{"compound": "Al2PAs", "space_group": "Cc", "method": "rSCAN", "remark": "doubtful: it includes the strain energy of another functional's geometry", "energy relative to the Cm order [meV/atom]": 0.001}
{"compound": "zincblende AlSb", "system": "uniaxially strained by +3% along [001], zero transverse strain", "method": "r2SCAN", "mean electronic relative permittivity": 10.36, "experiment": "unstrained AlSb (cubic, F-43m): electronic permittivity = 10.2"}
{"compound": "Mg2HfZrO6", "space_group": "P4/mmm", "method": "HSE06", "calculated band gap [eV]": 1.97}
{"compound": "Na2AgSn", "space_group": "P6_3/mmc", "system": "+2.25% [0001] uniaxial strain", "method": "PBE+D3(BJ)", "density of states within about 0.2 eV of the Fermi level [states/eV per atom]": 0.530, "energy relative to the unstrained cell [meV/atom]": 1.539, "uniaxial stress, positive in tension [GPa]": 0.721}